According to rev-vdW-DF2//r2SCAN+rVV10, the reaction [C6H17N2Si]* + MoO2Cl2 → Cl* + [C6H17N2Si]MoO2Cl* at a full inhibitor layer of bis(dimethylamino)dimethylsilane (bound by SiMe2(NMe2)2 → SiC6H17N2* + ½ H2; 1.9 per nm²) on clean Ru(0001) (1.57 nm² cell) (remark: not checked against measurements; from a constrained structure, not a true saddle) has a transition-state energy (relative to the separated reactants) of 0.24 eV.
According to HSE06 on r2SCAN+rVV10 geometries, an unsupported 6-cation-layer (010) slab cleaved from ferroelectric o-HfO2 (Pca21) (polar axis c, with 1 H2O taken up on each face per 26 Å² cell) (remark: not checked against measurements) has an energy relative to the bulk monoclinic (P21/c) phase and free H2O at 0 K of 295.2 meV per cation and an energy of the crystal that it was cut from relative to the bulk monoclinic (P21/c) phase of 72.4 meV per cation.
According to rev-vdW-DF2, ScBr3 adsorbed on Sc/Si-terminated ScSi(010) (axes c < a < b) (remark: the program warned about an electronic state) has a shortest bond from adsorbate Sc to surface Si of 2.62 Å, a shortest bond from adsorbate Sc to surface Sc of 3.25 Å, a shortest bond from adsorbate Br to surface Sc of 2.72 Å and a Sc-Br bond length within the adsorbate of 2.59 Å.
According to r2SCAN, off-center C on Ni's site in NiSi [Pnma] (remark: not checked against measurements) has a formation energy relative to that of C's most stable site (extreme Ni-rich limit, where a native defect costs no energy) of 1.25 eV, a formation energy relative to that of C's most stable site (extreme Si-rich limit, where a native defect costs no energy) of 0.00 eV and a formation energy relative to that of C's most stable site (chemical potentials midway between their two extremes) of 0.00 eV.
At the r2SCAN level, an In atom (bonded to 5 O; to 6 O without the defect; 2.32 Å from the defect) at an O vacancy holding one H (charge +1; as H on metal; the missing O was bonded to 1 In and 3 Zn; nearest metals Zn at 1.9 Å, Zn at 2.0 Å, In at 2.3 Å, Zn at 2.4 Å and Zn at 3.1 Å) in amorphous In-Zn mixed oxide with a molar In-to-Zn ratio of 1:3 (remark: such values missed their lab check, which had only other elements; a learned potential made the glass) shows a quadrupole coupling C_Q of ¹¹⁵In of 202 MHz and a field-gradient asymmetry η of 0.75.
At the RPBE + harmonic transition-state theory on rescaled r2SCAN geometries and vibrations level, diffusion of interstitial O in CoSi [P2_13] (under 1 bar each of H2O and H2, as if the solution stayed dilute and no compound formed) (remark: not checked against measurements) shows a log10 of the permeability in atoms/(m s) (100 °C) of -41.9, a log10 of the permeability in atoms/(m s) (400 °C) of -14.3 and a log10 of the permeability in atoms/(m s) (800 °C) of -1.3.
At the RPBE//rev-vdW-DF2 level, CN/γ-TiAl(110) (Al-terminated) (remark: the same calculation in rev-vdW-DF2 missed its lab check) shows a formation energy (against CH4(g), NH3(g) and H2(g)) of 2.17 eV.
According to RPBE//r2SCAN+rVV10, the etch step (*Ge)(*GeH)2GeH + H2O(g) → (*Ge)(*GeH)GeH(OH) + *GeH2 (H2O breaking the Ge-Ge chain bond) on Ge(110) surface with each topmost Ge atom bonded to one H atom (1.36 nm² cell) (remark: r2SCAN+rVV10 missed its lab check on barriers) has an activation barrier (from the adsorbed state) of 2.12 eV, a transition-state energy (relative to the separated reactants) of 2.17 eV, a reverse barrier of 0.71 eV and an overall barrier (largest rise from any state to a later one) of 2.17 eV.